Computed values

Pt6TlGa5 (space group P-62m, no. 189) was studied in r2SCAN meta-GGA, where its density equals 13.59 g/cm³, its energy above competing phases equals 22 meV/atom, its cohesive energy equals 4.80 eV/atom and its states at Fermi level equals 0.23 per eV per atom.

AgAu3Sc2In2O8 (space group C2/m, no. 12) was studied in r2SCAN meta-GGA, where its density equals 8.33 g/cm³ and its cohesive energy equals 4.86 eV/atom.

Within r2SCAN meta-GGA, ordered ZnBeTe0.5Se1.5 (space group Pc, no. 7) is found to have a density of 5.04 g/cm³, an energy above competing phases of 51 meV/atom and a cohesive energy of 3.32 eV/atom.

LuWN3 (space group C2/c, no. 15) was studied in DFT-LDA, where its density equals 9.39 g/cm³ and its energy above competing phases equals 73 meV/atom.

Within r2SCAN+rVV10, cesium monosilicide (space group I4_1/a, no. 88) is found to have a density of 3.17 g/cm³, an energy above competing phases of 69 meV/atom and a cohesive energy of 2.92 eV/atom.

Within r2SCAN meta-GGA, ordered Sr4SnSe1.5S0.5 (space group C2/m, no. 12) is found to have a density of 4.02 g/cm³, an energy above competing phases of 102 meV/atom and a cohesive energy of 3.83 eV/atom.

Within r2SCAN meta-GGA, Ca2CdO3 (space group Fddd, no. 70) is found to have a density of 4.94 g/cm³, an energy above competing phases of 0 meV/atom and a cohesive energy of 4.87 eV/atom.

When AlP (F-43m) is measured, the cohesive energy is 4.26 eV per atom. When AlP (zincblende, F-43m) is measured, the density is 2.424 g/cm³ (calculated from crystal structure). Within r2SCAN+rVV10, wurtzite AlP (space group P63mc) is found to have a density of 2.36 g/cm³, an energy above competing phases of 5 meV/atom and a cohesive energy of 4.38 eV/atom.

Within r2SCAN+rVV10, Sr4GeTe2 (space group I-42d) is found to have a density of 4.73 g/cm³, an energy above competing phases of 39 meV/atom and a cohesive energy of 3.81 eV/atom.

Within r2SCAN+rVV10, NaPtGa2 (space group R-3m) is found to have a density of 7.95 g/cm³, an energy above competing phases of 25 meV/atom, a cohesive energy of 3.81 eV/atom and a states at Fermi level of 0.27 per eV per atom.

Within r2SCAN meta-GGA, Ni3Pt (space group P6_3/mmc, no. 194) is found to have a density of 12.90 g/cm³, an energy above competing phases of 33 meV/atom, a cohesive energy of 4.97 eV/atom and a states at Fermi level of 0.91 per eV per atom.

Within r2SCAN meta-GGA, RbNbTeO6 (space group Ima2) is found to have a density of 4.89 g/cm³ and a cohesive energy of 5.00 eV/atom.

ZrNbFe3Rh (space group R3m, no. 160) was studied in r2SCAN meta-GGA, where its density equals 8.53 g/cm³, its energy above competing phases equals 87 meV/atom, its cohesive energy equals 5.48 eV/atom and its states at Fermi level equals 0.53 per eV per atom.

Within r2SCAN meta-GGA, CuNbMoO6 (space group P2_1, no. 4) is found to have a density of 5.56 g/cm³, an energy above competing phases of 23 meV/atom and a cohesive energy of 5.78 eV/atom.

Within r2SCAN meta-GGA, W2NiOsB2 (space group Pmn21) is found to have a density of 15.92 g/cm³, an energy above competing phases of 166 meV/atom, a cohesive energy of 7.06 eV/atom and a states at Fermi level of 0.48 per eV per atom.

Within r2SCAN meta-GGA, Ti2Ni2Pt (space group I4/mmm, no. 139) is found to have a density of 9.99 g/cm³, a cohesive energy of 5.53 eV/atom and a states at Fermi level of 0.513 per eV per atom.